1. LiTe (P42/mnm), no spin: r2SCAN+rVV10 average volume per atom 30 Å³/atom